compound, space group, system, theory, remark, result
tetragonal WSi₂(110) ∥ 3C-SiC(111) (Si-terminated) coincidence interface with Ru on an W site, -, "lowest-energy site, one solute atom per 0.71 nm², 4:9 surface unit cell match, twist angle 0.2°, SiC strain -1.7% and -2.5%", r2SCAN, "an idealized interface, with no sites tried inside the SiC", shortest Ru-Si distance from the solute 2.46 Å; shortest Ru-W distance from the solute 3.07 Å; Bader charge of the Ru solute -0.91 e; Hirshfeld magnetic moment of the Ru solute 0.00 μB; Voronoi volume of the Ru solute 13.4 Å³
wurtzite-type ZnO(0001) capacitor with N-terminated TiN(111) electrodes at zero bias, -, "single-domain film of 8 cation layers, rocksalt TiN strained to the film lattice", PBEsol on r2SCAN+rVV10 geometries, the same calculation in r2SCAN+rVV10 missed its lab check; an electrode reconstructed; an interface reacted; a band edge may be pinned at the Fermi level; includes any change in the interface's bonding, change in the electron barrier on polarization switching (pointing away from the electrode minus toward it) 0.31 eV
Hf1 O2, P4₂/nmc, indium on the hafnium site, r2SCAN, -, displacement of the In atom from the lattice site (charge +1) 0.14 Å
"C interstitial near the interface of SiO₂ on the (0001) and (000-1) faces of 4H-SiC, model 3", -, "d = 0.6 Å into a-SiO₂ from interface 2, 4H-SiC C face (000-1) against SiO₂, charge +2 bonded to 1 C + 1 O, charge -2 bonded to 1 C + 1 H + 1 O + 1 Si", HSE06, one site in one model; the defect moves or rebonds away from this site; this method missed its lab check, isotropic Si-29 hyperfine coupling of the atom with the most spin (charge state -1) -1037.1 MHz
elementary step AlHF* + * → AlH* + F* on Ni₂Al₃(10-11) with Al termination, -, -, harmonic transition-state theory on r2SCAN+rVV10//rev-vdW-DF2, the same calculation in rev-vdW-DF2 missed its lab check on barriers, "log10 of the forward rate constant in s⁻¹ (200 °C) 9.2; log10 of the forward rate constant in s⁻¹ (300 °C) 9.8; log10 of the forward rate constant in s⁻¹ (400 °C) 10.2; log10 of the backward rate constant in s⁻¹ (300 °C, per site at unit coverages) 7.8"
"bare NiSi(010), in the setting Pnma, whose b is the shortest axis", -, "N atom (bonded to 2 C and Ta, and to Ni of the surface) of intact adsorbed Ta(NtBu)(NEt2)3, coverage 0.44 per nm²", r2SCAN ΔSCF on r2SCAN+rVV10 geometries, "not checked against measurements; the thin slab distorts; the surface is metastable, as it has a lower form", "core-level N 1s binding-energy shift (relative to N bonded to 2 C and Ta in gaseous Ta(NtBu)(NEt2)3, after adding the adsorbate-free surface's work function) 0.38 eV; initial-state part of the N 1s shift (relative to N bonded to 2 C and Ta in gaseous Ta(NtBu)(NEt2)3, after adding the adsorbate-free surface's work function) 2.31 eV; final-state (screening) part of the N 1s shift (relative to N bonded to 2 C and Ta in gaseous Ta(NtBu)(NEt2)3, after adding the adsorbate-free surface's work function) -1.93 eV"
Mo(110) surface with a 1/2 ML (2×1) oxygen overlayer in threefold sites, -, "C atom (bonded to 2 H and 2 C; one of 2 alike) of intact adsorbed BuNH2, coverage = 0.89/nm2", r2SCAN ΔSCF on r2SCAN+rVV10 geometries, not checked against measurements; the hole is probably overscreened in this small cell, "core-level C 1s binding-energy shift (relative to C bonded to 2 H and 2 C in gaseous BuNH2, a mean over 2 such atoms, after adding the adsorbate-free surface's work function) -0.29 eV; final-state (screening) part of the C 1s shift (relative to C bonded to 2 H and 2 C in gaseous BuNH2, a mean over 2 such atoms, after adding the adsorbate-free surface's work function) -1.46 eV"
hydroxylated (101) face of α-cristobalite SiO₂ with 4.9 OH nm⁻² present as single silanols, -, "band of the Si-O stretch of OH bonded to Hf and Si (mixed with the torsion of OH bonded to Si; 2 modes per cell) at the reacting site after the step O-HfCl3* + H2O → O-HfCl2(OH)* + HCl (earlier: HfCl4 binds at O-H and loses Cl as HCl), computational cell 1.6 nm² in area", r2SCAN+rVV10, the product may have lower forms, mean length of the stretching bonds 1.676 Å; Cartesian force constant between the bond's two atoms (along the bond) 18.8 eV/Å²; share of the named motion in the band 49 %
Al1 C1 V2, P6₃/mmc, rhodium on the vanadium site, optB86b-vdW on r2SCAN geometries, not checked against measurements, solution energy (against bulk Rh and bulk V) 1.27 eV
hydrogenated amorphous silicon carbide (SiC:H) with 42% H (modelled as Si40C44H60), -, "reaction Si-Si + H2S → Si-SH + H-Si of one molecule with one Si-Si bond, at one 2.39 Å bond picked as typical, with the attacked Si bonded to 1 H, 2 C and 1 Si, and the leaving Si to 2 C and 2 Si at angles of 95°, 115° and 130° to the bond", r2SCAN+rVV10, this method missed its lab check on reaction energies; the glass is a bond-switching model, "free energy of reaction (each gas at 1 bar, 25 °C) 1.84 eV; free energy of reaction (each gas at 1 bar, 400 °C) 2.49 eV; free energy of reaction (each gas at 1 bar, 900 °C) 3.30 eV"
"SiH₂Cl₂ on anatase TiO₂(001) after fluorination, bearing 4.7 terminal F per square nanometre", -, "coverage 0.78 per nm², reacted: split into SiH2Cl (on O and Ti) and Cl (on Ti), 1 Si-Cl bond opened", ωB97M-V//r2SCAN+rVV10, not checked against measurements; the real surface's reconstruction is left out; other products may be lower, reactive adsorption energy from the gas (negative if exothermic) -0.86 eV
c-Si, -, "substitutional tellurium impurity adjacent to a substitutional sulfur impurity, q = +2, C3v", PBEsol at r2SCAN's lattice, -, "mean distance from S to 3 Si neighbours (for the defect's S, 64-site cell, one k-point) 2.292 Å"
Co1 Si1, P2₁3, "interstitial phosphorus, preferred site: substitutional P_Si with a Si_Co antisite and an off-lattice Co, nearest neighbours of P: 6 Co, 2 Si", r2SCAN, -, Bader charge of P -0.35 e; Bader volume of P 11.6 Å³
rhombohedral LaAlO₃, R-3c, "iron on the aluminum site, most favourable atomic arrangement for each defect charge", HSE06, "rough, as the host's stress is far from linear; the spin is unsure; not checked against measurements", "relaxation volume (charge +1, Fermi level at the valence band top) -0.1 Å³; relaxation volume (charge +1, Fermi level at the conduction band bottom) -1.5 Å³"
wurtzite AlN, -, "technetium on the aluminum site, charge -2, spin 2, about Cs symmetry, nucleus: Tc with 4 N at 2.13 to 2.28 Å, part of the defect and with the most spin", HSE06, "transition-metal guests' couplings missed their lab check; the orbital term is left out, and may be large", isotropic ⁹⁹Tc hyperfine coupling a -127 MHz; axial ⁹⁹Tc hyperfine coupling b (A∥ = a + 2b) 26.6 MHz
a-Ga-Zn-O (cation ratio Ga:Zn = 1:2), -, "O atom (bonded to 4 Zn; 2.60 Å from the defect) at an O vacancy (charge +2; the missing O was bonded to 1 Ga and 2 Zn; nearest metals Zn at 1.9 Å, Ga at 2.2 Å, Zn at 2.6 Å, Ga at 3.2 Å and Ga at 3.9 Å)", r2SCAN, such values missed their lab check; a learned potential made the glass; includes a lasting rearrangement of the glass, quadrupole coupling C_Q of ¹⁷O 5.09 MHz; field-gradient asymmetry η 0.26
Al(CH3)2Cp adsorbed on Al-terminated NiAl(100), -, -, detailed balance with unit sticking on RPBE//rev-vdW-DF2, "the same calculation in rev-vdW-DF2 missed its lab check on binding energies; an adsorbate's ring lies on the surface, and has nearly left its metal", log10 of the desorption rate constant in s⁻¹ (200 °C) 7.7; log10 of the desorption rate constant in s⁻¹ (300 °C) 9.9; log10 of the desorption rate constant in s⁻¹ (400 °C) 11.4
Ir, Fm-3m, dissolved Ca, RPBE on r2SCAN geometries, the same calculation in r2SCAN missed its lab check on differences between solutes, "equilibrium activation energy of diffusion by vacancies, from its most stable site 3.43 eV"
second intermediate in the cleavage of the Ga–O bond of the Ga₂O₃ cluster model GaCl₂(H₂O)-OGa(OH)₂(H₂O) by HF₂⁻ in aqueous solution, -, "3 further explicit waters, etchant at 1 mol/L, a path on which the metal first binds the new group; at this point: with the bond whole and a new group other than water on the metal", B3LYP-D4/C-PCM, -, Ga-O distance (bond to the leaving group) 2.043 Å
reaction Hf(CH3O)(MeCp)2N* → Hf(CH3O)(MeCp)2* + N* on Hf/N-terminated HfN(100), -, -, rev-vdW-DF2, -, Hf-N distance in the transition state (breaking bond) 3.21 Å; magnitude of the transition state's imaginary frequency (rigid slab) 16 cm-1; net Bader charge on the adsorbate in the transition state -1.72 e; zero-point correction to the forward barrier -0.06 eV
bare Au(111), -, "ordered monolayer of the phosphonic acid C18H39O3P (R-PO(OH)2 → RPO3* + H2, R = octadecyl), 4.58 molecules per nm², 1 per cell", optB88-vdW on rev-vdW-DF2 geometries, not checked against measurements; without the herringbone reconstruction, "reaction energy per molecule (from the uncoated surface and the gas, negative if favourable) -0.90 eV"
cubic Y₂O₃, Ia-3, "germanium on the yttrium site adjacent to calcium on the yttrium site, charge +1, spin 1/2, on the Y site with 6 O at a mean 2.28 Å and the Y site with 6 O at a mean 2.28 Å, about C1 symmetry, nucleus: Ca with 6 O at 2.32 to 2.60 Å, part of the defect, 2.38 Å from the atom with the most spin", PBEsol on HSE06 geometries, -, quadrupole coupling eQVzz/h of ⁴³Ca -4.21 MHz; net spin on the atom (in its Voronoi cell) -0.004 electrons
zinc-blende AlSb, -, "hydrogen on the antimony site, neutral, H relaxed off-center, resembling a vacancy-interstitial pair", r2SCAN, -, displacement of H from the lattice site 1.16 Å
a shorted capacitor of polar (Pca21) Hf0.5Zr0.5O2 (111) between Ru(0001) electrodes, -, "6 cation planes thick, ordered alloy, hcp Ru strained to fit the film, abrupt single-domain model, polarization counted from cubic fluorite, with Pt in place of the metal of the electrode's first plane at its top interface, polarized away from the top interface", PBEsol on r2SCAN+rVV10 geometries, not checked against measurements, shift of the top interface's electron barrier from the unmodified interface's 0.48 eV